Calculations on Ir4Al2InSn3 in Pm with r2SCAN meta-GGA yield an average distance from In to its 6 nearest neighbors of 2.830 Å and an average distance from Al to its 6 nearest neighbors of 2.699 Å.
Calculations on the (11-20) surface of kotulskite (PdTe) in P63/mmc (10.4 Å film) with r2SCAN+rVV10 (remark: doubtful: it includes the strain energy of another functional's geometry) yield a surface energy γ of 0.75 J/m^2.
With r2SCAN+rVV10, we obtain for Mg substituting for Zn in Zr2AuZn in I4/mmm (1 in 8) a DOS within ~0.4 eV of E<sub>F</sub> of 0.915 states/eV per atom.
With HSE06 hybrid DFT, we obtain for a neutral Ti vacancy (V<sub>Ti</sub>) (6-fold site) in hexagonal Ti<sub>3</sub>PtC<sub>2</sub> in #194 (48-atom cell) a DOS within ~0.4 eV of E<sub>F</sub> of 0.411 states/eV per atom.
With r2SCAN+D3(BJ), we obtain for the (101) surface of Ti4Nb3 in I4/mmm (9.7 Å film) a surface energy γ of 2.50 J/m^2.
Calculations on Al substituting for B in Sc2VIr5B2 in P4/mbm (1 in 8) with r2SCAN meta-GGA (remark: doubtful) yield a substitutional energy of 0.71 eV.
Calculations on an α-NaHg(001) slab (7.7 Å film) with DFT-LDA yield a vacuum work function of 3.20 eV.
Calculations on Ru2Rh3CoAl6 in I4/mmm with rev-vdW-DF2 (remark: doubtful) yield a DOS within ~0.4 eV of E<sub>F</sub> of 0.292 states/eV per atom.
Calculations on the (100) surface of SrScAs in P4/nmm (14.9 Å film) with HSE06 hybrid DFT yield a theoretical band gap of 0.00 eV.
Calculations on tetragonal Au<sub>3</sub>AgCu<sub>2</sub> in #123 with r2SCAN meta-GGA yield a formation energy per atom of -0.06 eV per atom.
Calculations on a substitutional Ge impurity at the As site (Ge<sub>As</sub>) in hexagonal Ba<sub>2</sub>Au<sub>2</sub>SnAs in #187 (1 in 4) with HSE06 hybrid DFT yield a DOS within ~0.4 eV of E<sub>F</sub> of 0.448 states/eV per atom.
With r2SCAN+D3(BJ), we obtain for a substitutional Sb impurity at the Bi site (Sb<sub>Bi</sub>) (site 2 of 2) in tetragonal Ag<sub>2</sub>Bi<sub>2</sub>O<sub>2</sub>SSe in #99 (1 in 8) a lattice parameter along the a axis of 3.936 Å, a cell parameter along the c axis of 9.299 Å, an average distance from the impurity site to the 4 nearest atoms of 2.165 Å and a relative change in volume per atom of -0.549 %.